Computed values

At the r2SCAN+rVV10 shifted to the HSE06 gap level, monoclinic BaCsPSe$_{4}$ [P2$_{1}$/m, monoclinic] shows a refractive index at 589 nm (at 50° from c) of 2.27, a refractive index at 589 nm (at 30° from a) of 2.35 and a refractive index at 589 nm (along b) of 2.38.

At the r2SCAN shifted to the HSE06 gap+SOC level, CsLiPb2Br6 [R3] shows a refractive index at 589 nm (across c) of 2.28 and a refractive index at 589 nm (along c) of 2.33.

According to r2SCAN+U shifted to the HSE06 gap, triclinic V$_{2}$FeAgO$_{7}$ [P-1, triclinic] has a refractive index at 589 nm (at 7° from c) of 2.26, a refractive index at 589 nm (at 6° from a) of 2.36 and a refractive index at 589 nm (perpendicular to the ac plane) of 2.46.

According to r2SCAN shifted to the HSE06 gap+SOC, monoclinic BiTeO$_{3}$I [P2$_{1}$/c, monoclinic] has a refractive index at 589 nm (at 29° from a) of 2.44, a refractive index at 589 nm (along b) of 2.50 and a refractive index at 589 nm (at 43° from c) of 2.78.